Simulation summary

At the Tersoff (force field) level, ordered Si₀.₅Ge₀.₅ [Pmma] (ε_biax = +2% in the (010) plane) shows an energy relative to the unstrained cell of 9.688 meV/atom and a mean in-plane stress, positive in tension of 3.543 GPa.